DFT results

compound & space group & system & method & density of states within about 0.4 eV of the Fermi level [states/eV per atom] \\
\hline
FeSi-type AlPd & - & Au atom occupying a Pd lattice site, 1 out of 16 & r2SCAN & 0.206 \\
Au2CaSi2 & I4/mmm & neutral vacancy on the Ca sublattice, 25 atoms/cell & PBEsol & 0.358 \\
Al5NiIrRu3 & P4mm & - & PBEsol & 0.503 \\
Pd6ScLa & P4/mmm & - & r2SCAN & 0.407 \\